Within r2SCAN, the (010) surface of Co3Ga2Ge [Cmmm] (ending in Ga over Co) is found to have a surface energy per unit area of 1.42 J/m^2.
A (110) slab of ZrSi2O6 [C2/c] (O-terminated, with ZrO beneath, from the bulk band edges) was studied in r2SCAN, where its VBM depth below vacuum equals 7.43 eV.
An Al atom occupying a Zr lattice site adjacent to a La atom occupying a Zr lattice site in monoclinic ZrO2 was studied in r2SCAN, where its association energy (energy cost of separating the pair) for Al_{Zr}[-1] + La_{Zr}[-1] ⇌ (Al_{Zr}-La_{Zr})[-2] equals 0.43 eV.
Within r2SCAN with HSE06 band edges, a missing O atom in ordered Hf0.75Zr0.25O2 [P-1] (2i site at (0.43, 0.35, 0.83)) (remark: further charges may be stable) is found to have a PL band width W(300 K) for hole capture by the +1 state of 0.64 eV.
Within r2SCAN+rVV10, a (100) slab of Co2PdNb4Se12 [C2/m] (terminated by Se (out of NbSe), with half a layer of Se, Nb, Co, half a layer of Se, NbSe (out of NbSe2) and Se beneath) is found to have an isotropic part of the surface stress tensor (positive for tension) of 0.1 N/m.
Within HSE06, an O atom occupying a Cl lattice site in PrErH2Cl4 [P-6m2] (2i site at (2/3, 1/3, 0.14)) (remark: further charges may be stable; 4f levels left out) is found to have a (-1/+1) thermodynamic transition level above the valence band edge of 2.95 eV and a (-1/+1) thermodynamic transition level below the conduction band edge of 2.04 eV.
A Sn atom occupying a Bi lattice site in Bi2Mg4O9 [P-3c1] was studied in r2SCAN with HSE06 band edges (remark: further charges may be stable), where its luminescence band width at 300 K for capture of an electron by the defect with charge 0 equals 0.54 eV.
A germanium–oxygen divacancy in alpha-quartz GeO2 was studied in HSE06 (remark: v_Ge–v_O can rearrange into a lower defect), where its total magnetic moment in charge state +1 equals 1 Bohr magnetons and its total magnetic moment in charge state -2 equals 0 Bohr magnetons.
A (311) slab of CuMnCr4Se8 [F-43m] (terminated by Cr (out of 3 Cr), with 2 Se (out of 3 Se) and Cr beneath and, on the other side, terminated by Se (out of 3 Se), with Se, Mn, 2 Cr (out of 3 Cr) and Cu beneath) was studied in r2SCAN, where its surface energy averaged over both terminations equals 0.66 J/m^2 and its isotropic part of the mean tensile surface stress equals 0.1 N/m.
The Rh_Si–Si_Rh double antisite in ScRh3Si7 [R-3c] (charge: 0) was studied in r2SCAN, where its total energy change on exchanging the positions of two nearby atoms equals 2.25 eV.
A F atom occupying a N lattice site adjacent to a missing Ga atom in wurtzite GaN [P6_3mc] was studied in HSE06, where its (+1/+2) thermodynamic transition level above the valence band edge equals 0.48 eV, its (+1/+2) thermodynamic transition level below the conduction band edge equals 2.72 eV, its (0/+1) thermodynamic transition level above the valence band edge equals 1.09 eV, its (0/+1) thermodynamic transition level below the conduction band edge equals 2.10 eV, its (-1/0) thermodynamic transition level above the valence band edge equals 1.53 eV and its (-1/0) thermodynamic transition level below the conduction band edge equals 1.67 eV.
A (11-1) slab of Ag2GeTe3 [Cc] (terminated by half a layer of Ag, with Te beneath, from the bulk band edges) was studied in HSE06, where its VBM depth below vacuum equals 5.07 eV.